compound & symmetry & system & functional & remark & energy of substitution [eV] \\
\hline
L12 Pt3Ag & Pm-3m & Fe substituting for Ag, 1 in 8 & BLYP & doubtful: it includes the strain energy of another functional's geometry & -0.86 \\
zinc silicate-II & - & arsenic-on-silicon substitution ($\mathrm{As_{Si}}$), 1 in 6 & r2SCAN+D4+SOC & - & 6.73 \\